| Formula | Case | Functional | Remark | Result |
|---|---|---|---|---|
| Si(111), with one H on each top Si atom | etch step (*Si)GeH2Cl → *SiH + GeHCl(g) (GeHCl leaving), 1.15 nm² cell | RPBE//r2SCAN+rVV10 | r2SCAN+rVV10 missed its lab check on barriers; a lower path may exist; the products lie above the transition state; the saddle covers only part of the step | activation barrier 1.38 eV; effective activation energy E_a,eff (largest rise from any state to any subsequent state, desorption included) 1.38 eV |
| NH₂/NH-terminated β-Si₃N₄(0001) (6.0 NH₂ nm⁻², 6.0 NH nm⁻²) | reaction N-H* + N-SiH2Cl* → (N)2SiH2* + HCl (later ligand exchange; following N-H* + SiH2Cl2 → N-SiH2Cl* + HCl; the grafted Si is bonded to one NH of the surface), A = 1.50 nm² per surface cell | ωB97M-V//r2SCAN+rVV10 with a CCSD(T) cluster correction | r2SCAN+rVV10 missed its lab check on barriers; may be largely strain | reaction barrier 1.82 eV |
| pristine Si₀.₅Ge₀.₅(100) with tilted dimers in a p(2×2) arrangement | reaction Si2H6 → SiH2(SiH3)* + H*, A = 1.22 nm² per cell | HSE06-D3(BJ)//r2SCAN+rVV10 | r2SCAN+rVV10 missed its lab check on barriers; a lower path may exist; one random arrangement of the alloy | ΔE‡ (from the adsorbed state) 0.32 eV; E_TS − E(separated reactants) -0.50 eV |
| amorphous SiO2 with 4.1 OH per nm², carrying the product of O-H* + WF6 → O-WF5* + HF | reaction WF5* + H2 → WHF4* + HF, 1.45 nm² cell | ωB97M-V//r2SCAN+rVV10 | not checked against measurements; one patch of a glass that a learned potential made; the reference surface relaxed to a lower form; the slab has a lower form | ΔE‡ (from the adsorbed state) 1.74 eV; E_TS − E(separated reactants) 1.68 eV; reaction energy before product desorption, relative to the separated reactants 1.03 eV; reaction energy between isolated reactants and isolated products 1.25 eV; reaction energy between isolated reactants and isolated products, surface annealed 1.11 eV; E_des of the gaseous product 0.22 eV |
| clean ruthenium (0001) surface | reaction Ru(tmm)(CO)3 → Ru(tmm)(CO)2* + CO* (Ru(tmm)(CO)3 = tricarbonyl(trimethylenemethane)ruthenium), A = 1.01 nm² per cell | RPBE//r2SCAN+rVV10 | r2SCAN+rVV10 missed its lab check on barriers; an unconfirmed saddle; the adsorbed molecule has a nearly broken bond | ΔE‡ (from the adsorbed state) -0.10 eV |